DFT results

When KLiAg2Cl6 (P1) is calculated with r²SCAN+rVV10, the field gradient Vzz (K) is -0.82 ×10²¹ V/m², the field gradient's asymmetry (K) is 0.84, the quadrupole coupling size (K) is 1.19 MHz, the highest NQR line (K) is 0.662 MHz, the field gradient Vzz (Li) is -0.07 ×10²¹ V/m² and the field gradient's asymmetry (Li) is 0.37. When ScPd2In2 (R-3m) is calculated with r2SCAN, the energy of formation is -0.66 eV/atom.